First-principles data

Task: estimate the MACE-MPA-0 (machine-learned potential) result for Sr<sub>2</sub>IrRhN<sub>2</sub> (Pmmm).
Answer: bulk modulus 80 GPa

Q: What does PBEsol give for Nb<sub>2</sub>W<sub>2</sub>C<sub>3</sub> (Imm2)?
A: The bulk modulus is 312 GPa.